Calculated properties

## W2SeTe3 (Pmm2)
PBE results
CBM effective mass: 0.51 m₀